Computed values

Within mBEEF, monoclinic Pt6CdAg3 (Pm) (+2.25% biaxial (010) strain at constant perpendicular cell length) is found to have a density of states within about 0.2 eV of the Fermi level of 0.634 states/eV per atom.
tetragonal WCo2Ni (P4/mmm) was studied in r2SCAN+rVV10, where its volume equals 11.3 Å³ per atom.
AgIrS2 (P-3m1) (on the lattice of NaIrS2) was studied in r2SCAN+D3(BJ)-ATM (remark: doubtful), where its mean electronic relative permittivity equals 14.56 and its long-wavelength refractive index (mean over directions) equals 3.816.
Within HSE06 hybrid DFT, Ba2Sc2O5 (P4/mmm) (at 9 GPa) is found to have a change in volume of -6.627 %.
Fe2CoNi5 (P2/m) was studied in DFT (PBEsol), where its energy of formation equals -0.05 eV per atom.
Within HSE06 hybrid DFT, monoclinic CaZrGeO5 (C2/c) (-1.6% isotropic strain within the (001) plane) is found to have a calculated band gap of 5.81 eV.
Within r2SCAN+D3(BJ), W2MoS5Se (Cm) is found to have a lowest optical phonon at the zone centre (negative if imaginary) of 112.4 cm⁻¹.
monoclinic Hg2CdSTe2 (Cm) was studied in PET-MAD-S 1.6 (machine-learned potential), where its energy of formation equals -0.34 eV per atom.